First-principles data

tetragonal ZrSiGe₂ (P4̄m2) by SevenNet-l3i5 (machine-learned potential) (remark: doubtful: it relaxed to a cell whose proportions differ from the given one's by over 8%) => elastic constant C11 59.45 GPa, elastic constant C12 35.63 GPa, elastic constant C13 71.35 GPa, elastic constant C33 142.0 GPa, elastic constant C44 -84.66 GPa